## La2 Lu1 O6 Y1 (No. 14), neutral Y vacancy, 40-site supercell
r²SCAN+D3(BJ)-ATM results
total spin magnetic moment of the cell: 2.998 μ_B
maximum local spin moment: 0.385 μ_B

## ScAlTa2O8 (P2/m), Zn substituting for Al, 1 in 4
PBEsol results
remark: doubtful
total spin magnetic moment of the cell: 0.193 μ_B
maximum local spin moment: 0.010 μ_B

## Ge3 N4 (No. 159), vanadium substituting for Ge (site 2 of 2), 1 in every 12 substituted
r²SCAN+D3(BJ) results
total spin magnetic moment of the cell: 1 μ_B
maximum local spin moment: 0.801 μ_B

## Ca1 Cs1 N3 O6 (No. 146), neutral Ca vacancy, 44-site supercell
TASK results
total spin magnetic moment of the cell: 2 μ_B
maximum local spin moment: 0.194 μ_B

## K2LiCrF6 (Fm-3m), Ba substituting for K, 1 in 8
r²SCAN results
total spin magnetic moment of the cell: 13 μ_B
maximum local spin moment: 3.080 μ_B

## B1 Ba1 Se4 Y1 (No. 11), I substituting for Se (site 1 of 3), 1 in every 16 substituted
PBEsol results
total spin magnetic moment of the cell: 1 μ_B
maximum local spin moment: 0.215 μ_B

## Sc5InN6 (Pmmm), neutral N interstitial, 48-atom cell
SCAN+rVV10 results
total spin magnetic moment of the cell: 1 μ_B
maximum local spin moment: 0.262 μ_B

## F1 H1 Ni1 O1 (No. 160), neutral O vacancy, 28-site supercell
r²SCAN results
total spin magnetic moment of the cell: 14 μ_B
maximum local spin moment: 1.709 μ_B

## Cl6 Cs2 Se1 (No. 225), neutral Se self-interstitial, 36-site supercell
PBEsol results
remark: doubtful
total spin magnetic moment of the cell: 0.250 μ_B
maximum local spin moment: 0.042 μ_B

## KInO2 (R-3m), Zn substituting for In, 1 in 7
PBEsol results
total spin magnetic moment of the cell: 1 μ_B
maximum local spin moment: 0.129 μ_B

## K2BC3N3 (Fdd2), S substituting for N (4-fold site), 1 in 12
PBEsol results
total spin magnetic moment of the cell: 1 μ_B
maximum local spin moment: 0.279 μ_B

## MgGeO₃ ilmenite, Au substituting for Mg, 1 in every 8 substituted
r²SCAN+D3(BJ) results
total spin magnetic moment of the cell: 1 μ_B
maximum local spin moment: 0.501 μ_B